Compound, Symmetry, Theory, "Near-Fermi-level density of states (DOS, window half-width ≈ 0.2 eV) [states/eV per atom]"
Al5Ta, Amm2, SCAN, 0.342